Calculated properties

Task: estimate the DFT-r2SCAN result for Ti$_3$Cu$_2$O(001) (P4$_1$32, no. 213) (slab thickness = 5.0 Å).
Answer: calculated E$_{gap}$ 0.00 eV